Computed values

1. hexagonal diamond Sn (P63/mmc), (0001) surface, 11.3 Å film, hydrogen-capped: PET-MAD-S 1.6 (machine-learned potential) E_surf with the bulk solid and H2 molecules as reference states 0.471 J/m²
2. zinc-blende SiC, (110) surface, 9.2 Å film, hydrogen-capped: r2SCAN E_surf with the bulk solid and H2 molecules as reference states -0.066 J/m²
3. ordered Si0.5Ge0.5 (No. 166), (11-20) surface, 7.9 Å film, hydrogen-capped: rSCAN (remark: doubtful: it includes the strain energy of another functional's geometry) E_surf with the bulk solid and H2 molecules as reference states 0.205 J/m²
4. diamond-cubic Ge, (001) surface, 21.3 Å film, hydrogen-capped: rSCAN (remark: doubtful: it includes the strain energy of another functional's geometry) E_surf with the bulk solid and H2 molecules as reference states 0.630 J/m²
5. c-Si, (001) surface, 10.9 Å film, hydrogen-capped: r2SCAN (remark: doubtful: it includes the strain energy of another functional's geometry) E_surf with the bulk solid and H2 molecules as reference states 0.524 J/m²
6. zinc-blende Sn0.5Ge0.5, (110) surface, 10.8 Å film, hydrogen-capped: PET-OMat-S (machine-learned potential) E_surf with the bulk solid and H2 molecules as reference states 0.343 J/m²
7. C (Fd-3m), (110) surface, 5.1 Å film, hydrogen-capped: PET-OMAD-S (machine-learned potential) E_surf with the bulk solid and H2 molecules as reference states -0.847 J/m²